Computed values

Q: What does r2SCAN shifted to the HSE06 gap give for K$_{2}$NaAlO$_{3}$ [Cmme, #67]?
A: The photon energy hν at the 1 per micron onset of direct absorption is 5.16 eV, the calculated offset of the absorption onset above the band gap is 0.39 eV, the photon energy hν at the 10 per micron onset of direct absorption is 6.08 eV, the α at 589 nm (direct transitions only) is 0.00 per μm and the photovoltaic efficiency limit of a 0.5 μm film from direct optical transitions is 0.0 %.

Task: estimate the HSE06 result for Ca(OH)At [C2/m].
Answer: calculated VBM–CBM gap 3.44 eV

Task: estimate the HSE06 result for PdTiS2 [R-3m].
Answer: calculated VBM–CBM gap 0.00 eV

Q: What does r2SCAN give for CuSbTe [P213]?
A: The ε$_{1}$ at 633 nm is 0.80 and the imaginary part of the dielectric function at 633 nm is 23.